Crystal; Case; Functional; Remark; Result
cation-codoped polar orthorhombic Hf0.5Zr0.5O2 containing Sr (3.12% of cation sites) and Ta (6.25% of cation sites); σ = 0, Zr15Hf14Ta2SrO64 SQS (one configuration), lowest path found for P reversal of 32 f.u., no constraint on the path; HSE06 on r²SCAN+rVV10 geometries; -; calculated energy band gap (at the transition state) 5.58 eV
non-polar orthorhombic (Pbcn) HfO2 with Sn on 6.25% of the cation sites; clamped to the polar phase's (001) plane at +2% biaxial strain, in its own lowest orientation, one quasi-random Hf30Sn2O64 cell; DFT (LDA); not checked against measurements; calculated energy band gap (counting any defect levels) 3.78 eV
Pca2₁ HfO2 with 12.5% Eu on cation sites, compensated by vacancies on 3.12% of O sites; stress-free, Hf28Eu4O62 SQS supercell, one configuration; HSE06 on r²SCAN+rVV10 geometries; "not checked against measurements; 4f levels left out"; calculated energy band gap (counting any defect levels) 5.37 eV
perovskite SrZrO3 with 1 Mg for Zr and 1 W for Zr in 8 formula units; lowest arrangement found, stress-free, space group P-1; DD-PBE0 on r²SCAN+rVV10 geometries; not checked against measurements; calculated energy band gap 4.05 eV
bilayer of α-In2Se3-type Al2Te3 (fourfold side down) on α-In2Se3-type Al2Te3 (fourfold side up) in AcBbA CbBaC stacking; site letters run upward through the stack, cations lowercase and anions uppercase; HSE06 on r²SCAN+rVV10 geometries; not checked against measurements; calculated energy band gap 1.35 eV
a bilayer of WSiGeN4 (N-Si-N-W-N-Ge-N from the bottom) on WSiGeN4 (N-Ge-N-W-N-Si-N from the bottom) in AbBcBbA BcCaCcB stacking; sites lettered from the bottom, anions in capitals; optB86b-vdW; not checked against measurements; calculated energy band gap 1.51 eV
cation-codoped polar orthorhombic HfO2 containing Ba (3.12% of cation sites) and Nb (6.25% of cation sites); no applied stress, Hf29Nb2BaO64 quasirandom supercell (one configuration), homogeneous reversal via polar-spacer layer interchange; HSE06 on r²SCAN+rVV10 geometries; another path to the same state is lower; calculated energy band gap (at the transition state) 4.79 eV
perovskite BaTiO3; (001) film clamped to the lattice of LaNiO3, space group P4mm; G0W0@PBEsol on r²SCAN+rVV10 geometries; not checked against measurements; calculated energy band gap 4.00 eV
yttrium and tungsten co-doped tetragonal-phase HfO2 (P42/nmc), at 12.5% and 6.25% of cation sites, respectively; stress-free, Hf26Y4W2O64 SQS supercell, one configuration; DFT (r2SCAN); "not checked against measurements; the tetragonal cell is distorted, and is tetragonal only on average"; calculated energy band gap (counting any defect levels) 3.39 eV
cobalt-doped wurtzite ZnO (16.7% of cation sites); stress-free, Zn40Co8O48 SQS supercell, one configuration; DFT (LDA); "the same calculation in HSE06 missed its lab check; a structure has almost no gap, so the k-mesh may be too coarse"; calculated energy band gap (counting any defect levels) 0.00 eV
orthorhombic Pca2₁ Hf0.5Zr0.5O2; film orientation (101), +1% biaxial strain, single quasi-random Hf16Zr16O64 supercell, lowest unconstrained path located for switching 32 formula units; HSE06 on r²SCAN+rVV10 geometries; -; calculated energy band gap (at the transition state) 5.95 eV
a bilayer of GaSe-type Ga2SSe (Se-Ga-Ga-S from the bottom) on PtSe2 in AbC AbbA stacking; sites lettered from the bottom, anions in capitals, strained to a common lattice; HSE06 on r²SCAN+rVV10 geometries; not checked against measurements; calculated energy band gap 1.86 eV
Pca2₁ ZrO2 with 12.5% Sc on cation sites, compensated by vacancies on 3.12% of O sites; (001) film, in-plane biaxial strain 0%, a single quasi-random Zr28Sc4O62 configuration; DFT (LDA); not checked against measurements; calculated energy band gap (counting any defect levels) 3.67 eV
Mg-doped rock-salt SrO (2 Mg replacing Sr in 16 formula units); single SQS, zero stress, space group Cm; HSE06 on r²SCAN+rVV10 geometries; not checked against measurements; calculated energy band gap 4.97 eV
layered hexagonal AlN alloyed with Zn and Ti (8.33% and 8.33% of the cation sublattice, respectively), flat layers imposed; in-plane cell vectors of the wurtzite phase's (0001) plane scaled by 0% biaxial strain, one special quasi-random Al40Zn4Ti4N48 cell; HSE06 on r²SCAN+rVV10 geometries; this method missed its lab check; calculated energy band gap (counting any defect levels) 2.33 eV
rock-salt Zn0.67Mg0.33O with 8.33% Sc substitution and 4.17% compensating cation vacancies (both per cation site); stress-free, Zn26Mg16Sc4O48 SQS supercell, one configuration; DFT-PBEsol; the same calculation in HSE06 missed its lab check; calculated energy band gap (counting any defect levels) 1.93 eV